Computed values

RhMoTi₂ [Fm-3m, cubic] was studied in HSE (remark: doubtful: it includes the strain energy of another functional's geometry), where its formation energy equals -0.61 eV/atom.
Cs₂GeClBr₃ [Immm, orthorhombic] (under biaxial strain of -2% in the (001) plane) was studied in SCAN+rVV10, where its hole mass (harmonic mean over directions) equals 0.136 m_e, its energy relative to the unstrained cell equals 5.103 meV/atom and its mean in-plane stress, positive in tension equals -1.153 GPa.
Within GGA-PBEsol, ScNaS₂ [R-3m, rhombohedral] (under uniaxial strain of -1.5% in the [11-20] direction) is found to have a volume of 19.5 Å³/atom.
C5H9I4Hg2NO2 [P1] was studied in r²SCAN+D3(BJ) (remark: doubtful), where its mean electron effective mass equals 2.53 m_e.